A sheet of WS2 was studied in PET-OMat-S (machine-learned potential) (remark: without LO-TO splitting), where its maximum zone-center phonon frequency (no LO-TO splitting) equals 425 cm⁻¹.

Within PBEsol, rhombohedral CaMgOS (R3m) is found to have a crystal density of 3.019 g/cm^3, a mean nearest-neighbor separation of 2.409 Å, an a-axis length of 3.518 Å, a lattice parameter c of 17.31 Å and an average distance from the Ca site to its 3 nearest neighbors of 2.381 Å.

trigonal MoReSn₂Se₈ (P3m1) (at the lattice parameters of MoReSn₂S₈) was studied in rev-vdW-DF2, where its mean nearest-neighbor separation equals 2.618 Å and its average distance from the Se site to its 3 nearest neighbors equals 2.623 Å.

Within rev-vdW-DF2, orthorhombic ZrSnSe₄ (Cmmm) (under 6 GPa pressure) is found to have a N(E) within ~0.2 eV of EF of 0.211 states/eV per atom.